{"formula": "MgCd2Te3(010)", "sg": "Cc", "case": "13.7 Å thick film", "xc": "r²SCAN", "VBM depth below vacuum [eV]": 5.69}
{"formula": "AgCuAu2Sn2(010)", "sg": "Cmme", "case": "13.3 Å thick film", "xc": "HSEsol", "calculated bandgap energy [eV]": 0.00}